We ran HSE06 hybrid DFT on Lu substituting for In in AuIn2 (Fm-3m) (1 in 16) and found that its electronic density of states near the Fermi level (within about 0.4 eV) is 0.292 states/eV per atom. We ran DFT (PBEsol) on a bismuth-on-tellurium substitution (Bi_Te) (site 1 of 3) in a sheet of Te3V2 (doped with 5.56% bismuth) and found that its electronic density of states near the Fermi level (within about 0.4 eV) is 0.628 states/eV per atom. We ran PET-OMat-S (machine-learned potential) on a (11-20)-oriented surface of CuNiSiSr (P-6m2) (4.0 Å thick) and found that its surface energy is 1.0 J m-2. When the (110) surface of Ti2TaNi (P4/mmm) (4.2 Å film) is calculated with MACE-MPA-0 (machine-learned potential), the surface energy is 1.9 J m-2. When a hafnium-on-vanadium substitution (Hf_V) (site 1 of 2) in C6NbTa3V2 (P4mm) (1/8 substitution) is calculated with r2SCAN+SOC, the electronic density of states near the Fermi level (within about 0.4 eV) is 0.383 states/eV per atom. We ran WC on Co4Hf3Sc4Zr3 (P-1) (remark: doubtful: it includes the strain energy of another functional's geometry) and found that its mixing enthalpy with respect to C2/m Sc2Zr3Co2 and C2/m Sc2Hf3Co2 is 2.048 meV atom⁻¹. We ran DFT-LDA on Al4Ca2LaSi4Y (C2/m) and found that its electronic density of states near the Fermi level (within about 0.4 eV) is 0.426 states/eV per atom. When Ba2CuO4 (I4/mmm) is calculated with HSE06 hybrid DFT (remark: doubtful: the average over energy may be far from the value at the Fermi level itself, and can even change the other way), the electronic density of states near the Fermi level (within about 0.4 eV) is 0.152 states/eV per atom. We ran r2SCAN meta-GGA on a neutral copper vacancy (V_Cu) in CuLaRhZn (R3m) (32-site supercell) and found that its mean outward NN displacement Δr around the defect is -0.015 Å and its max. displacement of host atoms is 0.228 Å. We ran DFT (PBEsol) on the (110) surface of Ta3WMo2 (P4/mmm) (4.5 Å film) and found that its E_vac − E_F is 4.6 eV. We ran r2SCAN+rVV10 on a (10-10)-oriented surface of TaW6 (R-3) (10.3 Å thick) and found that its calculated energy gap is 0.0 eV. We ran r2SCAN+D3(BJ) on a sheet of BiSbTe3 (R3m) (2 layers) and found that its mean nearest-neighbor separation is 3.056 Å, its separation of the outermost nuclei along the surface normal is 17.88 Å and its mean layer spacing is 10.43 Å. We ran HSE06 hybrid DFT on a cobalt-on-lithium substitution (Co_Li) in layered LiNbO2 (1/8 substitution) (remark: doubtful: it includes the strain energy of another functional's geometry) and found that its ΔE_sub is 3.3 eV. When a neutral carbon vacancy (V_C) (site 2 of 4) in C4MoSi3 (P1) (32-atom cell, μ_i = μ_i(pure element)) is calculated with r2SCAN+SOC (remark: doubtful: it includes the strain energy of another functional's geometry), the energy of formation is 1.6 eV. We ran HSE06 hybrid DFT on Al3GaIn2N12Sc6 (P-1) (remark: doubtful: it includes the strain energy of another functional's geometry) and found that its mixing enthalpy with respect to P2/m AlSc2InN4 and P2/m AlSc2GaN4 is 6.524 meV atom⁻¹. We ran DFT (PBEsol) on a nitrogen-on-oxygen substitution (N_O) (next to 2 Si) in O7Si2V2 (Fd-3m) (1/28 substitution) and found that its cell spin magnetic moment is 15 μ_B and its maximum spin magnetic moment on a single atom is 1.645 μ_B. When Si substituting for Ge (site 7 of 7) in SnGe7 (Imm2) (1 in 28) is calculated with r2SCAN meta-GGA, the electronic density of states near the Fermi level (within about 0.4 eV) is 0.052 states/eV per atom. We ran r2SCAN meta-GGA on an aluminum-on-arsenic substitution (Al_As) (site 2 of 3) in As4Co3CuLa2 (P-4m2) (doped with 5% aluminum) and found that its length of lattice vector a is 4.217 Å, its c-axis length is 9.659 Å, its average bond length at the dopant site (4 nearest neighbors) is 2.431 Å and its relative variation of the volume per atom is -0.084 %. When a neutral Zr vacancy (next to 2 C and 4 N) in ZrNbCN (Pmm2) (32-atom cell, from the pure elements) is calculated with r2SCAN meta-GGA, the energy of formation is 4.0 eV. When a (110)-oriented surface of Mg3PdPt (Cmcm) (8.8 Å thick) is calculated with r2SCAN meta-GGA, the surface energy is 1.2 J m-2. When a neutral Nb vacancy (site 2 of 4) in Nb4WCr3N4 (P4mm) (48-atom cell) is calculated with HSE06 hybrid DFT, the electronic density of states near the Fermi level (within about 0.4 eV) is 0.296 states/eV per atom. We ran HSE06 hybrid DFT on a neutral arsenic-on-zinc antisite defect (As_Zn) in As2CdLa2O2Zn (P-4m2) (32-site supercell) and found that its calculated max. energy gap near E_F is 0.443 eV, its cell spin magnetic moment is 1 μ_B and its maximum spin magnetic moment on a single atom is 0.317 μ_B. We ran DFT (PBEsol) on a neutral Fe vacancy (4-fold site) in ZrFe6P4 (P-6m2) (33-atom cell, from the pure elements) and found that its energy of formation is 1.5 eV. When P substituting for Se in Cu3AsSe4 (P-43m) (6.25% P) is calculated with DFT-LDA, the electronic density of states near the Fermi level (within about 0.4 eV) is 0.466 states/eV per atom.